DFT results

formula	symmetry	method	result
CdNiF4	Cmmm	r²SCAN+U	avg. Bader charge (Cd) 1.52 e; avg. Bader charge (Ni) 1.51 e; avg. Bader charge (F) -0.76 e
La3ReO8	Cmcm	DFT (r2SCAN)	avg. Bader charge (La) 2.19 e; avg. Bader charge (Re) 3.11 e; avg. Bader charge (O) -1.21 e
La5MgGa4	P4/mmm	DFT (r2SCAN)	avg. Bader charge (La) 1.12 e; avg. Bader charge (Mg) -0.48 e; avg. Bader charge (Ga) -1.28 e
Rh5CuIn4	P4/mmm	DFT (r2SCAN)	avg. Bader charge (Rh) -0.60 e; avg. Bader charge (Cu) 0.17 e; avg. Bader charge (In) 0.70 e
AuInZrS3	Cmcm	DFT (r2SCAN)	avg. Bader charge (Au) -0.06 e; avg. Bader charge (In) 1.01 e; avg. Bader charge (Zr) 2.17 e; avg. Bader charge (S) -1.04 e
Sr3Fe2TiO9	P4/mmm	r²SCAN+U	avg. Bader charge (Sr) 1.63 e; avg. Bader charge (Fe) 1.97 e; avg. Bader charge (Ti) 2.37 e; avg. Bader charge (O) -1.24 e
Sc3Ag4Si4	Immm	DFT (r2SCAN)	avg. Bader charge (Sc) 1.61 e; avg. Bader charge (Ag) -0.68 e; avg. Bader charge (Si) -0.52 e
Sr2RhGa3	P63/mmc	DFT (r2SCAN)	avg. Bader charge (Sr) 1.27 e; avg. Bader charge (Rh) -1.13 e; avg. Bader charge (Ga) -0.47 e
La2Co2Zn2C	C2/m	DFT (r2SCAN)	avg. Bader charge (La) 1.50 e; avg. Bader charge (Co) -0.31 e; avg. Bader charge (Zn) -0.54 e; avg. Bader charge (C) -1.31 e
Ba3Y2WO9	Immm	DFT (r2SCAN)	avg. Bader charge (Ba) 1.59 e; avg. Bader charge (Y) 2.19 e; avg. Bader charge (W) 3.14 e; avg. Bader charge (O) -1.37 e
MnNi6Al5	Cmmm	DFT (r2SCAN)	avg. Bader charge (Mn) 0.59 e; avg. Bader charge (Ni) -1.64 e; avg. Bader charge (Al) 1.85 e
AcScTeO6	P312	DFT (r2SCAN)	avg. Bader charge (Sc) 2.11 e; avg. Bader charge (Ac) 2.43 e; avg. Bader charge (Te) 3.44 e; avg. Bader charge (O) -1.33 e